Calculated properties

We ran r2SCAN+rVV10 on rev-vdW-DF2 geometries on an ordered monolayer of the sulfonic acid C12H26O3S (R-SO3H → RSO3* + H*, R = dodecyl, H* on a surface anion) on bare (10-10) surface of AlN (4.32 molecules/nm², 2 per cell) (remark: this kind of calculation missed its lab check; such changes were mostly too negative) and found that its ΔΦ (vacuum level shift, no band bending) is -0.55 eV.